DFT (r2SCAN) gives the (110) surface of Pd8Zn2Sb (C2/m) (7.7 Å film) a work function φ of 4.47 eV. PBEsol+DMFT gives the (100) facet of Ga2MoNb2 (P4/mbm) (10.1 Å thick film) a maximum dynamically screened moment of a d shell in the paramagnetic state of 0.142 μB, a maximum instantaneous local moment of a d shell of 1.795 μB and a quasiparticle mass enhancement of 1.114.